With PBE, we obtain for a freestanding sheet of PbCdBr4 (+1% biaxial strain in its plane) a mean electron mass of 0.54 m_e.

Calculations on CsLaZr2O6 [Amm2] with BLYP (remark: doubtful) yield a mean electron mass of 0.84 m_e.

Calculations on SnGe2O6 [No. 21] (at 5 GPa) with mBJ yield a mean electron mass of 0.55 m_e.

With PBE, we obtain for TlGaSeTe [No. 69] a mean electron mass of 0.44 m_e.

With PBEsol, we obtain for Sr2HfZrO6 [No. 25] (on the lattice of Sr2HfTiO6) a mean electron mass of 0.58 m_e.

With RPBE, we obtain for CdPbTe2 [No. 160] a mean electron mass of 0.45 m_e.

With PBEsol, we obtain for In2GeSiO7 [No. 8] (-0.75% biaxial strain in the (001) plane) a mean electron mass of 0.30 m_e.

With rSCAN, we obtain for TiSiO4 (titanium orthosilicate) [No. 4] (on the lattice of SiGeO4) (remark: doubtful) a mean electron mass of 4.96 m_e.

Calculations on Ca3PI3 [No. 221] with LDA yield a mean electron mass of 0.37 m_e.

Calculations on Hf2SnO6 [P-3m1] (at 7.5 GPa) with PBEsol yield a mean electron mass of 0.62 m_e.

With PBE+D3(BJ), we obtain for Zn4Te3S [No. 215] (-2.4% biaxial strain in the (001) plane) (remark: doubtful) a mean electron mass of 0.11 m_e.

With RPBE, we obtain for SnSe2 (tin diselenide) [No. 122] (remark: doubtful) a mean electron mass of 0.36 m_e. As measured, SnSe2 (trigonal, P-3m1) has an electron mass of 0.4 m_e.

Calculations on a freestanding sheet of SnCdSe2 (+0.75% uniaxial strain along a shortest lattice vector) with PBEsol yield a mean electron mass of 0.31 m_e.

Calculations on BaMoS4 [No. 88] (-3% uniaxial strain along [001]) with TPSS (remark: doubtful: the result may have an error that comes from the set-up or the analysis) yield a mean electron mass of 1.06 m_e.

With r2SCAN+rVV10, we obtain for a sheet of WSeTe (remark: doubtful) a mean electron mass of 0.52 m_e.

With PBE, we obtain for ZrSiO4 [Cmmm] a mean electron mass of 0.57 m_e.

Calculations on Y2BiSbO7 [No. 74] with BLYP yield a mean electron mass of 0.71 m_e.

With LDA, we obtain for Al4P2AsSb [No. 25] a mean electron mass of 0.27 m_e.

With PBEsol, we obtain for SiGe5N8 [No. 82] (-0.75% biaxial strain in the (001) plane) a mean electron mass of 0.25 m_e.

With PBEsol, we obtain for CsNaSn2Cl6 [P4/mmm] a mean electron mass of 0.13 m_e.

With PBEsol, we obtain for Ba2TiSnO6 [No. 25] (-0.8% uniaxial strain along [001]) a mean electron mass of 0.35 m_e.

Calculations on TaNb3N4 [No. 5] with PBE (remark: doubtful: the k-points may have missed a band edge, or a crossing of bands) yield a mean electron mass of 0.49 m_e.

Calculations on tetragonal magnesium hydride with r²SCAN yield a mean electron mass of 0.49 m_e.

With PBE, we obtain for a freestanding sheet of AlIn4GaTe3Se3 (+1.5% biaxial strain in its plane) a mean electron mass of 0.14 m_e.